Computed values

- Ca2Ga3Ni (P63/mmc): r2SCAN average atomic basin volume of calcium from Bader analysis 13.8 Å^3, average atomic basin volume of nickel from Bader analysis 18.5 Å^3, average atomic basin volume of gallium from Bader analysis 21.8 Å^3
- Mg5Y2 (Ibam): r2SCAN yttrium 4d density of states at the Fermi energy per eV per yttrium atom 1.80